At the r2SCAN meta-GGA level, TiRh5In4 (P4/mmm) shows a calculated band gap of 0.00 eV. At the r2SCAN meta-GGA level, Ba5Ag6 (Cmmm) shows an interband ε2 (3 eV) of 4.4 and an interband ε2 (5 eV) of 2.9. According to r2SCAN meta-GGA, TaV$_2$WMo$_5$ (Cmc2$_1$) has a plasma frequency of 6.06 eV, a rms Fermi velocity of 6.72 ×10⁵ m/s, a resistivity times mean free path of 9.70 ×10⁻¹⁶ Ω m², a lowest plasma frequency of 5.73 eV, a highest plasma frequency of 6.61 eV and a resistivity times mean free path along best axis of 8.26 ×10⁻¹⁶ Ω m². According to r2SCAN meta-GGA, Zr2Ni14Si3 (R-3m) has a width of hyperbolic range of 0.00 eV and a mean interband ε2 from 800 to 2500 nm of 63. At the r2SCAN meta-GGA level, MnPt$_4$Cu$_3$ (I4/mmm) shows a mean Bader charge (Mn) of 1.06 e, a mean Bader charge (Pt) of -0.54 e and a mean Bader charge (Cu) of 0.37 e. At the r2SCAN meta-GGA level, RhBO$_3$ (R-3c) shows a bulk over shear modulus of 1.95, a longitudinal sound speed of 8.08 km/s, a transverse sound speed of 4.46 km/s, a mean sound speed of 4.97 km/s, a Debye temperature of 711 K and a minimum lattice thermal conductivity of 2.2 W/(m K). According to r2SCAN meta-GGA, MgRhIrSn (F-43m) has a mean Bader basin volume (Mg) of 5.0 Å³, a mean Bader basin volume (Rh) of 19.2 Å³, a mean Bader basin volume (Ir) of 23.0 Å³ and a mean Bader basin volume (Sn) of 15.3 Å³. At the r2SCAN+rVV10 level, Sn(OH)Cl (C2/m) shows a field gradient Vzz (Sn) of -17.2 ×10²¹ V/m², a field gradient's asymmetry (Sn) of 0.28, a field gradient Vzz (O) of 9.86 ×10²¹ V/m², a field gradient's asymmetry (O) of 0.34, a quadrupole coupling size (O) of 6.10 MHz and a highest NQR line (O) of 1.79 MHz. According to r2SCAN meta-GGA, Hf$_3$IrAl$_3$Si$_2$ (P-62m) has a mean Bader basin volume (Hf) of 14.6 Å³, a mean Bader basin volume (Ir) of 32.7 Å³, a mean Bader basin volume (Al) of 7.0 Å³ and a mean Bader basin volume (Si) of 25.4 Å³. At the r2SCAN meta-GGA level, Ti$_8$IrSi$_2$ (C2/m) shows an electrons per atom (filled shells, Ti 3d) of 3.0, a band centre from the Fermi level (filled shells, Ti 3d) of -1.57 eV, an electrons per atom (filled shells, Ir 5d) of 7.9, a band centre from the Fermi level (filled shells, Ir 5d) of -3.55 eV, an electrons per atom (filled shells, Si 3p) of 3.2 and a band centre from the Fermi level (filled shells, Si 3p) of -3.15 eV. At the r2SCAN meta-GGA level, delafossite AgInO$_2$ (R-3m) shows an electron mass (in the ab plane) of 0.37 m_e and an electron mass (along c) of 0.27 m_e. At the r2SCAN meta-GGA level, face-centered cubic Zr shows a nearest neighbours (Zr–Zr) of 3.21 Å.